Computed values

Crystal; Functional; Remark; Result
bcc tungsten(110) on PZT 50/50 (110) [perovskite (100)]; r²SCAN+rVV10; this method failed a lab check: work of separation; work of separation (WoS) 2.19 J/m^2
Ca0.5Ba0.5TiO3/calcium hafnate heterojunction grown on SrTiO3(001); a dielectric-dependent hybrid + SOC; -; "valence-band offset (first layer minus the second layer) 0.658 eV; calculated bandgap of the first layer 3.390 eV; calculated bandgap of the second layer 6.712 eV"
hafnium(10-11) on ferroelectric orthorhombic hafnium oxide (110); r²SCAN+rVV10; -; "shortest nearest-neighbour distance across the interface 2.02 angstrom; interface dipole (ID) 1.54 eV"
film of tantalum(110) on yttrium tantalate (010); r²SCAN+rVV10; -; metal–substrate distance 1.42 angstrom
P63/mmc BN(0001) on P21/c HfO2(10-1); r²SCAN+rVV10 with HSE06 band edges; -; "valence-band offset (film minus the substrate) 1.19 eV; conduction-band offset (film minus the substrate) 1.04 eV"
amorphous Ga0.6Pr0.4O0.91N0.39 on GaN; r²SCAN with hybrid band edges; "a learned potential made the glass; this method failed a lab check: barrier for electrons; 4f levels left out"; ΔEc (insulator relative to the semiconductor) 0.631 eV
HgIn(11-20) on zinc tin antimonide (100); r²SCAN+rVV10; -; "shortest nearest-neighbour distance across the interface 2.71 angstrom; interface dipole (ID) -0.35 eV"
vertical molybdenum sulfide selenide/zirconium diselenide heterostructure of monolayers; r²SCAN+rVV10 with HSE06 band edges; this method failed a lab check: barrier for holes; valence-band offset (bottom layer minus the top layer) 0.319 eV
Ia-3 La2O3(110) on Cmcm InI(001); r²SCAN+rVV10 with HSE06 band edges; -; "valence-band offset (film minus the substrate) -2.37 eV; conduction-band offset (film minus the substrate) 1.13 eV"
BiITe on SnSe2; r²SCAN+rVV10; -; "areal binding energy 12.19 meV/Å²; d_int 3.571 angstrom; interfacial dipole shift -0.082 eV"
Im-3m Ta(110) on P-4m2 Si3Ge(112) [diamond structure (110)]; r²SCAN+rVV10; -; "shortest nearest-neighbour distance across the interface 2.46 angstrom; interface dipole (ID) 0.12 eV"
Ti2AlC on an AlGaAs2(001) substrate; r²SCAN with HSE06 band edges; "this method failed a lab check: a barrier's change between two contacts on one III–V crystal; this method failed a lab check: a barrier's change between two nitrides or other such compounds on Si or Ge"; "n-type Schottky barrier 0.77 eV; p-type Schottky barrier 0.97 eV"
film of strontium(001) on lanthanum scandate (100); r²SCAN+rVV10; -; metal–substrate distance 1.96 angstrom
Hf5Ge3(10-10) on bcc tungsten(110); r²SCAN+rVV10; -; "work of separation (WoS) 5.12 J/m^2; shortest nearest-neighbour distance across the interface 2.51 angstrom; contact potential difference Φ(film) − Φ(substrate) -0.53 eV"
HfSiS(001) on zinc thioaluminate (100); r²SCAN+rVV10; -; "shortest nearest-neighbour distance across the interface 2.42 angstrom; interface dipole (ID) -0.34 eV"
I-4 Ni3P(110) on R-3m Bi2Se3(0001); r²SCAN+rVV10 with HSE06 band edges; this method failed a lab check: a barrier's change between two metals on one substrate; p-type Schottky barrier 1.02 eV